HSE06+D3(BJ) predicts that a two-dimensional structure of TaHfS3Se (#6) (3-layer) (remark: doubtful) has a work function φ of 5.18 eV.
PBEsol gives a (100)-oriented surface of Ga3Co (#136) (9.3 Å thick) a work function φ of 4.41 eV.
PBEsol gives a (111)-oriented surface of RhCa2 (#225) (3.9 Å thick) a work function φ of 2.71 eV.
WC predicts that a (110)-oriented surface of Zn3Cu2Ag (#123) (6.0 Å thick) has a work function φ of 4.50 eV.